First-principles data

Compound, Case, Theory, Remark, Result
amorphous Al2O3 with 7.2 OH per nm², "B atom (bonded to 3 H, and to O of the surface) of intact adsorbed BH3, coverage 0.90 per nm²", HSE06 ΔSCF on r²SCAN+rVV10 geometries, "its lab check passed, but had no case like this; one small patch, and a learned potential made the glass; the surface is metastable, as it has a lower form; a bond of the surface opens", "B 1s core ionization energy (relative to the vacuum level of the surface with no adsorbate, calibrated using one experimental peak) 193.72 eV"
bare (0001)-oriented ruthenium surface, "B atom (bonded to 3 Cl, and to 3 Ru of the surface) of intact adsorbed BCl3, adsorbed at a surface density of 0.99 × 10¹⁴ per cm²", r²SCAN ΔSCF on r²SCAN+rVV10 geometries, "its lab check passed, but had no case like this; at best metastable, as a reacted form is lower", boron 1s electron binding energy below the Fermi level after calibration against a single experimental peak 191.76 eV
Ir(111) with a quarter monolayer of O adsorbed at fcc hollows in a (2×2) pattern, "B atom (bonded to O and 3 Ir of the surface) of reacted BH3 (split into B (on Ir and O), 2 × H (on Ir) and OH (with O from the slab, with no bond to the surface)), adsorbed at a surface density of 0.98 × 10¹⁴ per cm²", r²SCAN ΔSCF on r²SCAN+rVV10 geometries, "its lab check passed, but had no case like this; other products may be lower", boron 1s electron binding energy below the Fermi level after calibration against a single experimental peak 189.79 eV
α-cristobalite SiO2(101) with 4.9 single silanols per nm², "B atom (in B2H5; bonded to 3 H and B, and to O of the surface) of the adsorbed product of the step O-H* + B2H6 → O-B2H5* + H2, coverage 0.61 per nm²", PBEsol ΔSCF on r²SCAN+rVV10 geometries, "its lab check passed, but had no case like this; the product may have lower forms", "B 1s core ionization energy (relative to the vacuum level of the surface with no adsorbate, calibrated using one experimental peak) 197.68 eV"